Computed values

Nb2WVO8 in P2/m by DFT (LDA) → density of states within about 0.4 eV of the Fermi level 0.508 states/eV per atom, spin polarisation near the Fermi level 21.47 %, largest spin moment on one atom 0.989 μB